DFT-r2SCAN predicts that an O atom (bonded to 2 In, 1 Ga and 1 Zn; 3.22 Å from the defect) at an O vacancy (charge 0; the missing O was bonded to 1 In, 1 Ga and 1 Zn; nearest metals Zn at 2.2 Å, In at 2.2 Å, Ga at 2.6 Å, Zn at 3.2 Å and Zn at 3.3 Å) in amorphous InGaZnO4 of low density (5.53 g/cm³) (remark: not checked against measurements; a learned potential made the glass; it may ionize in a larger cell; with the core hole its sign may differ) has an O 1s XPS binding energy shift (initial-state approximation) referenced to the mean of all O sites in the defect-free film of 0.08 eV and a defect-induced initial-state shift in the O 1s binding energy of the same atom of -0.19 eV. r2SCAN+rVV10 gives an inhibitor layer of 1,2,4-triazole (bound by triazole + OH* → C2H2N3* + H2O) on non-crystalline Al2O3 with 7.2 surface OH groups per square nanometer (1.11 nm² cell, 0.9 molecules per nm²) (remark: one patch of a glass that a learned potential made; sensitive to the site; some protons have moved; the slab has a lower form) a projected vdW area of the molecules per unit surface area, overlaps counted once of 0.17, a largest opening diameter of 9.0 Å and an average elevation of the molecules' outermost atoms above the surface of 2.3 Å. rev-vdW-DF2 gives the boron atom adsorbed on the Co/Si termination of CoSi(100) (1.3 B atoms/nm², most stable site) (remark: this method missed its lab check on pure metals; the clean slab may be magnetic; run without spin, though it may be magnetic) an E_ads(B) vs. BH3(g) − 3/2 H2(g) (exothermic if < 0) of 0.06 eV. r2SCAN+rVV10 predicts that a Si atom (bonded to 3 H and Si) of intact adsorbed Si2H6 on hydroxylated monoclinic HfO2(-111) surface (2.3 terminal OH/nm², 2.3 bridging OH/nm²) (coverage 0.76 per nm²) has a bond length d(Si-H) of 1.49 Å, a r(Si-Si) of 2.34 Å and a vertical position with respect to the top non-H surface atom prior to adsorption of 1.7 Å. scalar-relativistic CCSD(T) gives a two-atom system of uncharged Be and Co in free space (lowest electronic state found, relative to the separate atoms) (remark: not checked against measurements) a V(r = 0.1 Å) of 7790.3 eV, a V(r = 0.125 Å) of 5448.1 eV, a V(r = 0.15 Å) of 3989.1 eV, a V(r = 0.2 Å) of 2304.0 eV, a V(r = 0.25 Å) of 1416.8 eV and a V(r = 0.3 Å) of 917.7 eV. transition-state theory on HSE06-D3(BJ)//r2SCAN+rVV10 gives HfCl4 adsorbed on a full inhibitor layer of butylphosphonic acid (bound by BuPO3H2 + OH* → PC4H10O3* + H2O; 4.5 per nm²), less one molecule per cell, on hydroxylated monoclinic ZrO2(-111) facet bearing 4.5 bridging OH groups per square nanometer (1.33 nm² cell) (remark: not checked against measurements; a better pose may have been missed; the reference layer relaxed to a lower form; with estimated vibrations) a log10 k_des (k_des in s⁻¹) for desorption of the intact molecule at 150 °C of 10.0, a log10 k_des (k_des in s⁻¹) for desorption of the intact molecule at 250 °C of 11.3 and a log10 k_des (k_des in s⁻¹) for desorption of the intact molecule at 350 °C of 12.1. ωB97X-D3(BJ) gives the transition state of the gas-phase abstraction Ir(EtCp)(chd) + CH3 → Ir(cyclo[CH2CHCHCHCHCH])(EtCp) + CH4 (doublet path; chd: 1,3-cyclohexadiene) an absolute value of the imaginary frequency of 1630 cm-1, a sum of Hirshfeld charges on the atoms of the first reactant of 0.04 e and a total spin population on the atoms of the first reactant of 0.47. transition-state theory on r2SCAN+rVV10 predicts that the reaction N-H* + Ru(tmm)(CO)3 → N-Ru(CO)3(tmm·H)* (Ru(tmm)(CO)3 = tricarbonyl(trimethylenemethane)ruthenium) at a full inhibitor layer of pivalic acid (bound by tBuCOOH + NH2* → C5H9O2* + NH3; 3.4 per nm²), less one molecule per cell, on a-Si3N4 with 4.3 NH2/nm² and 4.3 NH/nm² (1.16 nm² cell, gas at 10 Pa) (remark: not checked against measurements; from a constrained structure, not a true saddle; its edge-sharing tetrahedra may be unusually reactive; one patch of a glass that a learned potential made; the product can fall back, so it assumes a further step that takes 1 s; the slab has a lower form; with estimated vibrations) has a log10 of the site-normalized net reaction rate in s⁻¹ at 150 °C, with competing channels neglected of -26.7, a log10 of the site-normalized net reaction rate in s⁻¹ at 250 °C, with competing channels neglected of -24.2 and a log10 of the site-normalized net reaction rate in s⁻¹ at 350 °C, with competing channels neglected of -22.4. rev-vdW-DF2 gives the bond scission of adsorbed CHCO that gives CHC* and O* on ruthenium (10-15) a breaking C-O bond distance at the TS of 1.87 Å, a magnitude of the imaginary vibrational wavenumber at the saddle point, slab kept rigid of 468 cm-1, a Q_ads^TS (Bader, net) of -1.31 e and a ZPE correction to E_a,fwd of -0.05 eV. transition-state theory with Eckart tunneling on PW6B95-D3(BJ)//ωB97X-D3(BJ) predicts that the gas-phase ligand exchange NbI5 + SiH2Cl2 → NbClI4 + SiH2ClI (remark: not checked against measurements) has a log₁₀ of the second-order rate constant (cm³ molecule⁻¹ s⁻¹) in the infinite-pressure limit at 100 °C of -24.1, a log₁₀ of the second-order rate constant (cm³ molecule⁻¹ s⁻¹) in the infinite-pressure limit at 200 °C of -22.3, a log₁₀ of the second-order rate constant (cm³ molecule⁻¹ s⁻¹) in the infinite-pressure limit at 300 °C of -21.0 and a log₁₀ of the second-order rate constant (cm³ molecule⁻¹ s⁻¹) in the infinite-pressure limit at 400 °C of -20.2. r2SCAN+rVV10//rev-vdW-DF2 gives CHCHCHCHCH on the Ni/Si-terminated NiSi(010) surface (b < a < c setting) (remark: the same calculation in rev-vdW-DF2 missed its lab check; the surface itself rearranges) a formation energy relative to CH4(g) and H2(g) of 5.04 eV. r2SCAN+rVV10 gives the reaction O-H* + MoCl5 → O-MoCl4* + HCl at a full inhibitor layer of (tert-butyl)(dimethylamino)dimethylsilane (bound by SiMe2(tBu)(NMe2) + H* → SiC6H15* + C2H7N; 2.1 per nm²), less one molecule per cell, on non-crystalline SiO2 with 4.1 surface OH groups per square nanometer (1.45 nm² cell) (remark: not checked against measurements; one patch of a glass that a learned potential made; the slab has a lower form) a transition-state energy relative to the separated reactants of 0.12 eV, a barrier height measured from the adsorbed state of 0.90 eV, a transition-state energy difference between the inhibited and uninhibited surfaces (inhibited − uninhibited, each at its best site) of 0.54 eV, a ΔE, separated reactants → adsorbed products of -0.48 eV and an overall reaction energy, separated reactants to separated products of 0.11 eV.